Computed values

formula; symmetry; case; method; remark; total magnetic moment per atom [μ_B/atom]
Fe2NiSe4; -; (001) slab, roughly 10 Å in thickness, outermost Se sites occupied by S; PBEsol; -; 0.46
(010)-oriented CrTi2HfC4 surface; No. 12; 4.6 Å thick film; PBEsol; -; 0.00
(100)-oriented MnKTe2 surface; No. 119; 4.3 Å thick film; PBEsol; -; 1.00
(11-20)-oriented Cu2NiCo surface; No. 160; 3.7 Å thick film; HISS; -; 0.78
Rb2NaMnH6; P-3m1; (11-20) surface, 11.9 Å film; HSE06; -; 0.20
MoFeO4Cl; No. 129; -; optB88-vdW; not the ground state; 0.71
CoBaTe2O8; No. 12; -; HISS; -; 0.25
CoAuF6; No. 2; -; rev-vdW-DF2; -; 0.50
AgDyTe2; No. 113; -; N12-SX; -; 1.25
Fe5Sb4; I4/m; (110) surface, 19.6 Å film; r2SCAN; -; 1.30
Fe2IrAl3; P4/mmm; (110) surface, 8.2 Å film; r2SCAN; -; 0.86
(100)-oriented orthorhombic FeYO3 surface; -; 5.5 Å thick film; PBEsol; -; 0.68
(100)-oriented beta-CrRbCl3 surface; -; 12.0 Å thick film; LDA; not the ground state; 0.80
CoRh2Ru; No. 123; -; LDA; -; 0.40
(110)-oriented CoRh surface; No. 141; 7.7 Å thick film; PBEsol; -; 1.12
GdPd2GaSi2; Cmmm; -; PBEsol+SOC; -; 1.15
(100)-oriented IrCs2Cl4Br2 surface; No. 139; 7.4 Å thick film; HSE06; -; 0.11
(010)-oriented Zn6Cu2Mn surface; No. 12; 7.6 Å thick film; vdW-DF-cx; not the ground state; 0.37
PdGdSb; -; (10-10) slab, roughly 8 Å in thickness, outermost Pd sites occupied by Au; r2SCAN; -; 2.45
(0001)-oriented PtFe3 surface; No. 194; 14.9 Å thick film; PBEsol; -; 2.06
CoRh2; -; (0001) slab, ~13 Å slab cut parallel to {111} of the cubic parent structure, with Ag occupying the outermost Rh sites; HSE12s; doubtful; 0.99
FeMnBaP2; -; (100) slab, ~8 Å thick; vdW-DF2; -; 0.64
(0001)-oriented NiCo2Ta surface; No. 166; 6.2 Å thick film; LDA+SOC; -; 0.31
(11-20)-oriented TlGdTe2 surface; No. 166; 8.8 Å thick film; PBEsol; -; 1.75
MnNi5Zn6; Immm; (001) surface, 5.6 Å film; HISS; -; 0.35
Mn3Fe5; Pmm2; -; LDA; -; 0.00
SnVHf2S8; No. 10; -; HSE06+D3(BJ); -; 0.08
(100)-oriented Pd2UGe2 surface; No. 139; 6.1 Å thick film; r2SCAN; not the ground state; 0.59
(110)-oriented GaRhVTi surface; No. 216; 8.6 Å thick film; HSE06; -; 0.75
Ni3CoFe; No. 8; -; PBEsol+SOC; -; 1.23
(11-20)-oriented NiCo2Ru3 surface; No. 156; 5.3 Å thick film; r2SCAN; doubtful; 0.90
Pt6Fe; No. 71; -; r2SCAN; -; 0.67